| Crystal | Method | Remark | E_segr vs the solute in its ground-state site in bulk Mo (<0 = bound) [eV] |
|---|---|---|---|
| O diffusion along the Σ3 (111)[1-10] symmetric tilt grain boundary in bcc Mo | GGA-PBEsol | the same calculation in r2SCAN missed its lab check | -2.56 |